Computed values

crystal & space group & method & lowest zone-centre optic mode frequency (negative when imaginary) [cm⁻¹] \\
\hline
ordered Ge$_{0.5}$Sn$_{0.5}$ZrC & I$\bar{4}$m2 & PET-OMat-S (machine-learned potential) & -39.28 \\